Calculated properties

| crystal | space group | system | method | DOS within ~0.2 eV of EF [states/eV per atom] |
|---|---|---|---|---|
| AlPt6Ba2P (11-20) | #166 | d_slab = 6.5 Å | r2SCAN meta-GGA | 0.578 |